YCuPb (P6₃mc), at the r2SCAN equilibrium geometry by r2SCAN → a-axis ρ₀λ figure of merit in the constant-mean-free-path approximation 62.6 ×10⁻¹⁶ Ω m², ρ₀λ product along c (constant mean free path approximation) 136 ×10⁻¹⁶ Ω m², ρλ product (constant mean free path, from the direction-averaged conductivity) 76.3 ×10⁻¹⁶ Ω m²
Re₂C (P6₃/mmc), at the r2SCAN equilibrium geometry by r2SCAN + spin-orbit coupling → a-axis ρ₀λ figure of merit in the constant-mean-free-path approximation 16.1 ×10⁻¹⁶ Ω m², ρ₀λ product along c (constant mean free path approximation) 6.90 ×10⁻¹⁶ Ω m², ρλ product (constant mean free path, from the direction-averaged conductivity) 11.1 ×10⁻¹⁶ Ω m²
LaPd (Cmcm) by PBEsol (remark: not checked against measurements) → a-axis ρ₀λ figure of merit in the constant-mean-free-path approximation 12.8 ×10⁻¹⁶ Ω m², (ρ₀λ)_b, constant mean free path 16.1 ×10⁻¹⁶ Ω m², ρ₀λ product along c (constant mean free path approximation) 9.20 ×10⁻¹⁶ Ω m², (ρ₀λ)_avg, average over transport directions, constant mean free path 12.1 ×10⁻¹⁶ Ω m²
Ta₂Be₁₇ (R3̄m), at the r2SCAN equilibrium geometry by r2SCAN + spin-orbit coupling → a-axis ρ₀λ figure of merit in the constant-mean-free-path approximation 16.5 ×10⁻¹⁶ Ω m², ρ₀λ product along c (constant mean free path approximation) 14.6 ×10⁻¹⁶ Ω m², ρλ product (constant mean free path, from the direction-averaged conductivity) 15.8 ×10⁻¹⁶ Ω m²
Y2Ir3Ge5 (Ibam), r2SCAN structure, axes c < a < b by HSE06 → a-axis ρ₀λ figure of merit in the constant-mean-free-path approximation 33.5 ×10⁻¹⁶ Ω m², (ρ₀λ)_b, constant mean free path 26.7 ×10⁻¹⁶ Ω m², ρ₀λ product along c (constant mean free path approximation) 30.4 ×10⁻¹⁶ Ω m², ρλ product (constant mean free path, from the direction-averaged conductivity) 29.9 ×10⁻¹⁶ Ω m²
Pt₂ZrIn (Fm3̄m), at the r2SCAN equilibrium geometry by LAK (remark: the lattice has imaginary phonons at 295 K in one or more functionals) → ρ₀ × λ, isotropic constant electron mean free path 9.95 ×10⁻¹⁶ Ω m²
LaAuSn (P6₃mc), at the r2SCAN equilibrium geometry by r2SCAN + spin-orbit coupling (remark: its Fermi surface is small, so slight doping could change this greatly) → a-axis ρ₀λ figure of merit in the constant-mean-free-path approximation 232 ×10⁻¹⁶ Ω m², ρ₀λ product along c (constant mean free path approximation) 415 ×10⁻¹⁶ Ω m², ρλ product (constant mean free path, from the direction-averaged conductivity) 272 ×10⁻¹⁶ Ω m²
Nb3Se4 (P63/m), r2SCAN structure by LAK → a-axis ρ₀λ figure of merit in the constant-mean-free-path approximation 343 ×10⁻¹⁶ Ω m², ρ₀λ product along c (constant mean free path approximation) 17.9 ×10⁻¹⁶ Ω m², ρλ product (constant mean free path, from the direction-averaged conductivity) 48.6 ×10⁻¹⁶ Ω m²
YZn₁₂ (I4/mmm), at the r2SCAN equilibrium geometry by LAK → a-axis ρ₀λ figure of merit in the constant-mean-free-path approximation 20.6 ×10⁻¹⁶ Ω m², ρ₀λ product along c (constant mean free path approximation) 11.0 ×10⁻¹⁶ Ω m², ρλ product (constant mean free path, from the direction-averaged conductivity) 15.9 ×10⁻¹⁶ Ω m²
alpha-Ti (P63/mmc) by PBEsol (remark: not checked against measurements; the lattice has imaginary phonons at 295 K in one or more functionals) → a-axis ρ₀λ figure of merit in the constant-mean-free-path approximation 12.2 ×10⁻¹⁶ Ω m², ρ₀λ product along c (constant mean free path approximation) 9.66 ×10⁻¹⁶ Ω m², (ρ₀λ)_avg, average over transport directions, constant mean free path 11.2 ×10⁻¹⁶ Ω m²
silver subfluoride (Ag2F) (P-3m1), r2SCAN structure by LAK → a-axis ρ₀λ figure of merit in the constant-mean-free-path approximation 16.9 ×10⁻¹⁶ Ω m², ρ₀λ product along c (constant mean free path approximation) 120 ×10⁻¹⁶ Ω m², ρλ product (constant mean free path, from the direction-averaged conductivity) 23.7 ×10⁻¹⁶ Ω m²
Ni₂In₃ (P3̄m1) by HSE06 (remark: not checked against measurements) → a-axis ρ₀λ figure of merit in the constant-mean-free-path approximation 12.2 ×10⁻¹⁶ Ω m², ρ₀λ product along c (constant mean free path approximation) 17.7 ×10⁻¹⁶ Ω m², (ρ₀λ)_avg, average over transport directions, constant mean free path 13.6 ×10⁻¹⁶ Ω m²
rock-salt AgF (Fm-3m), r2SCAN structure by r2SCAN + spin-orbit coupling (remark: its Fermi surface is small, so slight doping could change this greatly; it has a gap, or nearly one, in some functional, so may be no metal; the lattice has imaginary phonons at 295 K in one or more functionals) → ρ₀ × λ, isotropic constant electron mean free path 393 ×10⁻¹⁶ Ω m²
CaNi2Ge2 (I4/mmm), r2SCAN structure by r2SCAN → a-axis ρ₀λ figure of merit in the constant-mean-free-path approximation 9.04 ×10⁻¹⁶ Ω m², ρ₀λ product along c (constant mean free path approximation) 11.7 ×10⁻¹⁶ Ω m², ρλ product (constant mean free path, from the direction-averaged conductivity) 9.79 ×10⁻¹⁶ Ω m²
ScAg₂ (I4/mmm), at the r2SCAN equilibrium geometry by HSE06 → a-axis ρ₀λ figure of merit in the constant-mean-free-path approximation 16.0 ×10⁻¹⁶ Ω m², ρ₀λ product along c (constant mean free path approximation) 18.7 ×10⁻¹⁶ Ω m², ρλ product (constant mean free path, from the direction-averaged conductivity) 16.8 ×10⁻¹⁶ Ω m²
BaOs₂P₂ (I4/mmm), at the r2SCAN equilibrium geometry by PBEsol → a-axis ρ₀λ figure of merit in the constant-mean-free-path approximation 18.8 ×10⁻¹⁶ Ω m², ρ₀λ product along c (constant mean free path approximation) 41.0 ×10⁻¹⁶ Ω m², ρλ product (constant mean free path, from the direction-averaged conductivity) 22.9 ×10⁻¹⁶ Ω m²